crystal & system & theory & remark & result \\
\hline
Ga_As near the interface of pseudomorphic In0.5Ga0.5As on InP(001) & z = 1.0 Å into In0.5Ga0.5As, with z = 0 at interface 1, site surrounded by 1 Ga and 3 In nearest neighbours & DFT-r2SCAN & one site in one model; one charge is only metastable; not converged with the cell's size; the same calculation in HSE06 missed its lab check & ε(+1/0) − E_VBM, In0.5Ga0.5As -0.21 eV; ε(0/-1) − E_VBM, In0.5Ga0.5As 0.25 eV \\
As DB (neighbors: 2 Ga, 1 In) with Cl added, close to the interface between Al2O3 and In0.5Ga0.5As(110) & 1.0 Å into the In0.5Ga0.5As from interface 2, lower (110) face of In0.5Ga0.5As against Al2O3 & DFT-HSE06 & one site in one model; one charge is only metastable; a lower structure may be missing; the passivant doesn't stay bonded at the defect; the defect moves or rebonds away from this site; this method missed its lab check & ε(-1/-2) − E_VBM, In0.5Ga0.5As 0.92 eV \\